MgAu3Cu (C2/c) by hybrid DFT (HSE06) -> density of states within about 0.4 eV of the Fermi level 0.250 states/eV per atom
Hf2Ru (P4/mmm), (110) surface, 9.1 Å film by DFT (r2SCAN) -> mean distance to the nearest neighbour 2.738 Å, distance between the film's outermost nuclei 6.861 Å, shortest distance between two atoms 2.634 Å
Ni3PtFe3Mn (110) surface (P4mm), 7.3 Å slab by DFT (PBEsol) -> surface energy 2.47 J/m2
Zn5CdS4Se2 (Pm), neutral vacant zinc site (VZn) (site 3 of 5), 24-atom simulation cell, with respect to the elemental phases by DFT (PBEsol) -> formation energy 3.72 eV
VCuK2Se4 (100) surface (Fddd), 4.2 Å slab by hybrid DFT (HSE06) -> largest spin moment on one atom 2.508 μB
ZnBeGe2As4 (100) surface (I-4), 13.8 Å slab by hybrid DFT (HSE06) -> surface energy 1.01 J/m2
GaCo3Ti2 (10-10) surface (P-3m1), 10.6 Å slab by r2SCAN+rVV10 (remark: doubtful) -> density of states within about 0.2 eV of the Fermi level 0.437 states/eV per atom, spin polarisation near the Fermi level 48.22 %, largest spin moment on one atom 1.546 μB
Co3AuN (Pm-3m), Ga substituting for Au, 1 in 8 by DFT (PBEsol) -> density of states within about 0.4 eV of the Fermi level 1.067 states/eV per atom, spin polarisation near the Fermi level -61.40 %, net spin moment of the cell 31.19 μB, largest spin moment on one atom 1.297 μB
bcc iron, substitutional palladium atom (PdFe), x_Pd = 12.5% by r2SCAN+SOC -> density of states within about 0.4 eV of the Fermi level 0.628 states/eV per atom, net spin moment of the cell 19.77 μB, largest spin moment on one atom 2.907 μB, largest orbital moment on one atom, in size 0.049 μB
germanium-III, substitutional rhenium atom (ReGe) (site 1 of 2), sublattice concentration 1/48 by DFT (r2SCAN) (remark: doubtful) -> computed gap between filled and empty levels 0.150 eV
Ni3Ge4 (C2/m), (001) surface, 14.0 Å film by DFT (r2SCAN) -> surface energy 1.27 J/m2
NiScSi3 (100) surface (Cmmm), 3.8 Å slab by r2SCAN+rVV10 -> work function 4.74 eV